Simulation summary

compound, space group, system, theory, remark, substitution energy [eV]
In1 S1 Sb1, "C2/m, No. 12", "oxygen substitutional on sulfur, 1 in every 12 substituted", HSE06+D3(BJ), doubtful: it includes the strain energy of another functional's geometry, -0.59
Au8 Ca3 Si3, "P-1, No. 2", "palladium substitutional on gold (site 4 of 4), 1 in every 16 substituted", r2SCAN meta-GGA, doubtful: it includes the strain energy of another functional's geometry, -0.74
MgHgZn2Se4, I-42m, "Ag substituting for Zn, 1 in 8", HSE06 hybrid DFT, doubtful: it includes the strain energy of another functional's geometry, 2.43
Mg3 Zr4, "P63/m, No. 176", "aluminum substitutional on magnesium, 1 in every 12 substituted", r2SCAN+SOC, doubtful: it includes the strain energy of another functional's geometry, -0.65
orthorhombic calcium titanium oxide, -, "yttrium substitutional on calcium, 1 in every 8 substituted", MS1, doubtful: it includes the strain energy of another functional's geometry, -0.84
stannite Cu2HgSiTe4, -, "palladium substitutional on silicon, 1 in every 4 substituted", r2SCAN+rVV10, -, 0.55
Pt2CuAl, I4/mmm, "Ga substituting for Al, 1 in 8", MACE-MPA-0 (machine-learned potential), -, 0.87
Ag3 Cu2, "R-3m, No. 166", "lead substitutional on silver (next to 12 Ag), 1 in every 21 substituted", r2SCAN+rVV10+SOC, doubtful: it includes the strain energy of another functional's geometry, 0.65
O1 Sc4, "Pm-3m, No. 221", "tungsten substitutional on scandium (12-fold site), 1 in every 32 substituted", PET-MAD-S 1.6 (machine-learned potential), -, 0.52
Li2MnBr5, Cm, "Sn substituting for Mn, 1 in 4", DFT (PBEsol), -, 0.19
Cl1 H2 Lu1 O2, "Pnma, No. 62", "bromine substitutional on chlorine, 1 in every 8 substituted", HSE06 hybrid DFT, -, 0.55
Sr2PdSn3, Fmmm, "Pt substituting for Pd, 1 in 4", DFT-LDA, -, -0.04